First-principles data

r2SCAN+rVV10 with HSE06 band edges predicts that the SrZnO₂(001) [Pnma]/BAs(111)A [F4̄3m] heterojunction, coincidence cell 2 has a valence offset (film less substrate) of -2.62 eV and a conduction offset (film less substrate) of -0.521 eV. r2SCAN+rVV10 with HSE06 band edges predicts that the LiC(011) [Immm]/MgTe₂O₅(001) [Pbcn] heterojunction has a valence offset (film less substrate) of -1.08 eV and a conduction offset (film less substrate) of 0.291 eV. r2SCAN+rVV10 with HSE06 band edges predicts that the HfSe₂(0001) [P3̄m1]/TeO₂(101) [P4₁2₁2] heterojunction, coincidence cell 2 has a valence offset (film less substrate) of 1.08 eV and a conduction offset (film less substrate) of -2.05 eV. r2SCAN+rVV10 with HSE06 band edges gives the ZnO(101̄0) [P6₃mc]/CaSO₄(001) [Cmcm] heterojunction a valence offset (film less substrate) of 1.66 eV and a conduction offset (film less substrate) of -4.04 eV. r2SCAN+rVV10 with HSE06 band edges predicts that the ZnGeP₂(110) [I4̄2d]/AgAlS₂(110) [I4̄2d] heterojunction has a valence offset (film less substrate) of 1.05 eV and a conduction offset (film less substrate) of -0.277 eV. r2SCAN+rVV10 with HSE06 band edges gives the Si₃N₄(101̄0) [P31c]/AgCl(110) [Fm3̄m] heterojunction a valence offset (film less substrate) of -0.520 eV and a conduction offset (film less substrate) of 3.26 eV. r2SCAN+rVV10 with HSE06 band edges gives Fm-3m CdO(100) on R-3c AlF3(10-14) a valence offset (film less substrate) of 5.63 eV and a conduction offset (film less substrate) of -4.24 eV. r2SCAN+rVV10 with HSE06 band edges gives the La₂O₃(0001) [P3̄m1]/MnF₂(100) [P4₂/mnm] heterojunction a valence offset (film less substrate) of -0.600 eV and a conduction offset (film less substrate) of -0.143 eV. r2SCAN+rVV10 with HSE06 band edges predicts that P-3m1 BaMg2Bi2(0001) on Fm-3m HfO2(111) has a valence offset (film less substrate) of 4.85 eV and a conduction offset (film less substrate) of -0.0144 eV. r2SCAN+rVV10 with HSE06 band edges gives R-3m KYS2(10-14) on Cmcm InPO4(112) a valence offset (film less substrate) of 2.01 eV and a conduction offset (film less substrate) of 0.735 eV. r2SCAN+rVV10 with HSE06 band edges gives the ZnSe₂(100) [Pa3̄]/SrSe(100) [Fm3̄m] heterojunction a valence offset (film less substrate) of -0.00631 eV and a conduction offset (film less substrate) of -1.29 eV. r2SCAN+rVV10 with HSE06 band edges predicts that the KErS₂(101̄4) [R3̄m]/SiO₂(100) [P4₁2₁2] heterojunction (remark: 4f levels left out) has a valence offset (film less substrate) of 2.55 eV and a conduction offset (film less substrate) of -1.80 eV.